ordered Rb0.4Na0.6I (C2/m) / HSE / calculated energy gap 4.6 eV